## monoclinic Mo₂Pd₆Pt [No. 12]
r2SCAN meta-GGA results
interband ε2 (0.5 eV): 124
interband ε2 (0.75 eV): 85
interband ε2 (1 eV): 63
interband ε2 (1.25 eV): 51
interband ε2 (1.5 eV): 43
interband ε2 (2 eV): 40

## monoclinic Cu₂ZnIn₂S₅ [No. 8]
r2SCAN meta-GGA results
electrons per atom (filled shells, Cu 3d): 9.8
band centre from the valence band top (filled shells, Cu 3d): -1.81 eV
electrons per atom (filled shells, Zn 3d): 10
band centre from the valence band top (filled shells, Zn 3d): -7.55 eV
electrons per atom (filled shells, In 5s): 1.0
band centre from the valence band top (filled shells, In 5s): -7.52 eV

## orthorhombic LiTl₂MnCl₅ [No. 36]
r²SCAN+U+rVV10 shifted to the HSE06 gap results
onset of direct absorption at 1 per μm: 3.99 eV
calculated onset above band gap: 0.30 eV
onset of direct absorption at 10 per μm: 4.93 eV
direct absorption at 589 nm: 0.00 per μm
efficiency of an ideal solar cell 0.5 μm thick by direct absorption: 0.0 %

## orthorhombic NaAuGe [No. 44]
r2SCAN meta-GGA results
electrons per atom (filled shells, Au 5d): 9.7
band centre from the Fermi level (filled shells, Au 5d): -4.58 eV
electrons per atom (filled shells, Ge 4s): 1.6
band centre from the Fermi level (filled shells, Ge 4s): -8.37 eV
electrons per atom (filled shells, Ge 4p): 3.1
band centre from the Fermi level (filled shells, Ge 4p): -2.88 eV

## monoclinic Zr₄CoNiP₂ [No. 6]
r2SCAN meta-GGA results
mean Bader charge (Zr): 1.49 e
mean Bader charge (Co): -1.34 e
mean Bader charge (Ni): -1.31 e
mean Bader charge (P): -1.65 e

## Mn2CoInN [P4/mmm]
r2SCAN meta-GGA results
mean Bader charge (Mn): 0.77 e
mean Bader charge (Co): 0.24 e
mean Bader charge (In): -0.23 e
mean Bader charge (N): -1.55 e

## tetragonal RaB₂C₂ [No. 140]
r2SCAN meta-GGA results
mean Bader basin volume (Ra): 27.8 Å³
mean Bader basin volume (B): 3.7 Å³
mean Bader basin volume (C): 17.4 Å³

## trigonal Cs₃K₂YF₉ [No. 164]
r2SCAN meta-GGA results
plasma frequency: 0.38 eV
rms Fermi velocity: 0.45 ×10⁵ m/s
resistivity times mean free path: 200 ×10⁻¹⁶ Ω m²
lowest plasma frequency: 0.10 eV
highest plasma frequency: 0.46 eV
resistivity times mean free path along best axis: 140 ×10⁻¹⁶ Ω m²